- Al2B3 [R-3m]: r2SCAN meta-GGA spread of the SC gap Δ(k) over the FS (r2SCAN, incl. any SOC correction) 80 %, clean-limit λ_L (r2SCAN, SOC-corrected where applicable) 32 nm, ξ_clean (r²SCAN, incl. spin-orbit coupling correction, if any) 450 nm, λ_ep⟨(ħω)²⟩ in r²SCAN, including any correction for spin–orbit coupling 1277 meV², logarithmic average phonon frequency ω_log in r2SCAN, including any spin-orbit correction 36.7 meV
- hexagonal Ti3Ru3AsP2 [P-6]: r2SCAN meta-GGA spread of the SC gap Δ(k) over the FS (r2SCAN, incl. any SOC correction) 31 %, clean-limit λ_L (r2SCAN, SOC-corrected where applicable) 112 nm, ξ_clean (r²SCAN, incl. spin-orbit coupling correction, if any) 10 nm, λ_ep⟨(ħω)²⟩ in r²SCAN, including any correction for spin–orbit coupling 372 meV², logarithmic average phonon frequency ω_log in r2SCAN, including any spin-orbit correction 12.3 meV
- monoclinic TiNb2 [P2_1/m]: r2SCAN meta-GGA spread of the SC gap Δ(k) over the FS (r2SCAN, incl. any SOC correction) 29 %, clean-limit λ_L (r2SCAN, SOC-corrected where applicable) 76 nm, ξ_clean (r²SCAN, incl. spin-orbit coupling correction, if any) 12 nm, λ_ep⟨(ħω)²⟩ in r²SCAN, including any correction for spin–orbit coupling 340 meV², logarithmic average phonon frequency ω_log in r2SCAN, including any spin-orbit correction 13.2 meV
- ScZr3MoTc7 [Cm]: r2SCAN meta-GGA spread of the SC gap Δ(k) over the FS (r2SCAN, incl. any SOC correction) 23 %, clean-limit λ_L (r2SCAN, SOC-corrected where applicable) 84 nm, ξ_0 (clean limit) 10 nm, λ_ep⟨(ħω)²⟩ in r²SCAN, including any correction for spin–orbit coupling 381 meV², logarithmic average phonon frequency ω_log in r2SCAN, including any spin-orbit correction 14.5 meV
- NbAl5 [P6322]: r2SCAN meta-GGA spread of the SC gap Δ(k) over the FS (r2SCAN, incl. any SOC correction) 31 %, clean-limit λ_L (r2SCAN, SOC-corrected where applicable) 80 nm, ξ_clean (r²SCAN, incl. spin-orbit coupling correction, if any) 14 nm, λ_ep⟨(ħω)²⟩ in r²SCAN, including any correction for spin–orbit coupling 678 meV², logarithmic average phonon frequency ω_log in r2SCAN, including any spin-orbit correction 21.3 meV, clean-limit depairing current density 117 MA/cm²
- Nb2V2C3 [C2/m]: r2SCAN meta-GGA spread of the SC gap Δ(k) over the FS (r2SCAN, incl. any SOC correction) 68 %, clean-limit λ_L (r2SCAN, SOC-corrected where applicable) 56 nm, ξ_clean (r²SCAN, incl. spin-orbit coupling correction, if any) 343 nm, λ_ep⟨(ħω)²⟩ in r²SCAN, including any correction for spin–orbit coupling 855 meV², logarithmic average phonon frequency ω_log in r2SCAN, including any spin-orbit correction 32.5 meV
- hexagonal Zr2GaN [P6_3/mmc]: r2SCAN meta-GGA spread of the SC gap Δ(k) over the FS (r2SCAN, incl. any SOC correction) 105 %, clean-limit λ_L (r2SCAN, SOC-corrected where applicable) 59 nm, ξ_clean (r²SCAN, incl. spin-orbit coupling correction, if any) 608 nm, λ_ep⟨(ħω)²⟩ in r²SCAN, including any correction for spin–orbit coupling 317 meV², logarithmic average phonon frequency ω_log 17.2 meV
- ScNb4C4N [P4/nmm]: r2SCAN meta-GGA spread of the SC gap Δ(k) over the FS (r2SCAN, incl. any SOC correction) 49 %, clean-limit λ_L (r2SCAN, SOC-corrected where applicable) 48 nm, ξ_clean (r²SCAN, incl. spin-orbit coupling correction, if any) 48 nm, λ_ep⟨(ħω)²⟩ in r²SCAN, including any correction for spin–orbit coupling 1142 meV², logarithmic average phonon frequency ω_log in r2SCAN, including any spin-orbit correction 24.9 meV
- orthorhombic Mo4TcSiB2 [Fmm2]: r2SCAN meta-GGA spread of the SC gap Δ(k) over the FS (r2SCAN, incl. any SOC correction) 40 %, clean-limit λ_L (r2SCAN, SOC-corrected where applicable) 66 nm, ξ_clean (r²SCAN, incl. spin-orbit coupling correction, if any) 19 nm, λ_ep⟨(ħω)²⟩ in r²SCAN, including any correction for spin–orbit coupling 623 meV², logarithmic average phonon frequency ω_log in r2SCAN, including any spin-orbit correction 20.6 meV
- orthorhombic Nb4MoGaAl2 [Fmmm]: r2SCAN meta-GGA spread of the SC gap Δ(k) over the FS (r2SCAN, incl. any SOC correction) 27 %, clean-limit λ_L (r2SCAN, SOC-corrected where applicable) 103 nm, ξ_clean (r²SCAN, incl. spin-orbit coupling correction, if any) 45 nm, λ_ep⟨(ħω)²⟩ in r²SCAN, including any correction for spin–orbit coupling 250 meV², logarithmic average phonon frequency ω_log in r2SCAN, including any spin-orbit correction 15.9 meV
- YCBr [C2/m]: r2SCAN meta-GGA spread of the SC gap Δ(k) over the FS (r2SCAN, incl. any SOC correction) 25 %, clean-limit λ_L (r2SCAN, SOC-corrected where applicable) 71 nm, ξ_clean (r²SCAN, incl. spin-orbit coupling correction, if any) 87 nm, λ_ep⟨(ħω)²⟩ in r²SCAN, including any correction for spin–orbit coupling 1232 meV², logarithmic average phonon frequency ω_log in r2SCAN, including any spin-orbit correction 21.4 meV
- Ti3NbN4 [R3m]: r2SCAN meta-GGA spread of the SC gap Δ(k) over the FS (r2SCAN, incl. any SOC correction) 37 %, clean-limit λ_L (r2SCAN, SOC-corrected where applicable) 73 nm, ξ_clean (r²SCAN, incl. spin-orbit coupling correction, if any) 83 nm, λ_ep⟨(ħω)²⟩ in r²SCAN, including any correction for spin–orbit coupling 977 meV², logarithmic average phonon frequency ω_log in r2SCAN, including any spin-orbit correction 36.4 meV
- rhombohedral Ti2Nb2C3Cl2 [R-3m]: r2SCAN meta-GGA spread of the SC gap Δ(k) over the FS (r2SCAN, incl. any SOC correction) 30 %, clean-limit λ_L (r2SCAN, SOC-corrected where applicable) 73 nm, ξ_clean (r²SCAN, incl. spin-orbit coupling correction, if any) 32 nm, λ_ep⟨(ħω)²⟩ in r²SCAN, including any correction for spin–orbit coupling 933 meV², logarithmic average phonon frequency ω_log in r2SCAN, including any spin-orbit correction 22.9 meV
- tetragonal Mo5Si3 [I4/mcm]: r2SCAN meta-GGA spread of the SC gap Δ(k) over the FS (r2SCAN, incl. any SOC correction) 40 %, clean-limit λ_L (r2SCAN, SOC-corrected where applicable) 70 nm, ξ_clean (r²SCAN, incl. spin-orbit coupling correction, if any) 259 nm, λ_ep⟨(ħω)²⟩ in r²SCAN, including any correction for spin–orbit coupling 299 meV², logarithmic average phonon frequency ω_log in r2SCAN, including any spin-orbit correction 22.0 meV